According to HSE06+D3, trigonal Cu6Ge2HI6Br (P3m1, no. 156) has an enthalpy of formation of -0.20 eV atom⁻¹.
At the r²SCAN level, hexagonal Sc2Zr3Pt3 (P6_3/mcm, no. 193) shows an enthalpy of formation of -0.97 eV atom⁻¹.
At the r²SCAN level, half-Heusler HfPtGe shows an enthalpy of formation of -1.07 eV atom⁻¹.
At the r²SCAN level, orthorhombic RbZnBrCl2 (Pnma, no. 62) shows an enthalpy of formation of -1.63 eV atom⁻¹.
At the r²SCAN level, orthorhombic Mg3TiSn2N6 (Pmc2_1, no. 26) shows an enthalpy of formation of -0.81 eV atom⁻¹.
At the r²SCAN+U level, Pb2ZnMoO6 (R3) shows an enthalpy of formation of -1.66 eV atom⁻¹.
At the r²SCAN level, monoclinic KHf2Zr4As3Te6 (C2/m, no. 12) shows an enthalpy of formation of -1.21 eV atom⁻¹.
According to vdW-DF-cx, rhombohedral ScSbSe3 (R3m, no. 160) has an enthalpy of formation of -0.98 eV atom⁻¹.
According to r²SCAN, tetragonal VS2 (I-42d, no. 122) has an enthalpy of formation of -0.80 eV atom⁻¹.
At the r²SCAN level, triclinic Rb2Ga2O(AsO4)2 (P-1, no. 2) shows an enthalpy of formation of -1.81 eV atom⁻¹.
According to GGA-PBEsol, hexagonal Ti6Si2N (P-62m, no. 189) has an enthalpy of formation of -0.82 eV atom⁻¹.
At the r²SCAN level, tetragonal NaFeNb2O6 (P4_2/nmc, no. 137) shows an enthalpy of formation of -2.44 eV atom⁻¹.